Simulation summary

At the DFT-r2SCAN level, monoclinic (P21/c) Hf0.25Zr0.75O2 with Ti on 6.25% of the cation sites (stress-free, one quasi-random Zr23Hf7Ti2O64 cell) (remark: not checked against measurements) shows a tr(ε_∞)/3 of 4.89. At the r²SCAN+rVV10 level, HfO2 in the tetragonal P42/nmc structure with Eu replacing 18.8% of the cations, charge-balanced by vacancies on 4.69% of the O sites (stress-free, one quasi-random Hf26Eu6O61 cell) (remark: not checked against measurements; the tetragonal cell is distorted, and is tetragonal only on average; the atoms moved further after the cell was relaxed, which leaves some stress; nearer to cubic than to tetragonal) shows a tr(ε_∞)/3 of 4.62. At the DFT-r2SCAN level, tetragonal (P42/nmc) Hf0.5Zr0.5O2 co-doped with 6.25 at.% Al and 6.25 at.% P (cation basis) (stress-free, one quasi-random Hf14Zr14Al2P2O64 cell) (remark: not checked against measurements; the tetragonal cell is distorted, and is tetragonal only on average) shows a tr(ε_∞)/3 of 4.65.